Simulation summary

compound & symmetry & functional & lattice parameter a [Å] & cell parameter along the c axis [Å] & volumetric mass density [g/cm3] & mean NN distance [Å] & minimum first-shell distance around Ni [Å] & longest center-to-vertex distance in the Ni coordination polyhedron [Å] \\
\hline
RuNiCuAl2 & I4mm & r2SCAN & 2.960 & 14.15 & 7.428 & 2.512 & 2.496 & 2.960 \\